Computed values

formula & space group & functional & remark & bulk ballistic conductance per area at 300 K (along [0001]) [×10¹⁵ S/m²] \\
\hline
trigonal Al3Pd2 & P-3m1, No. 164 & RPBE on rescaled r2SCAN geometries & not checked against measurements & 0.456 \\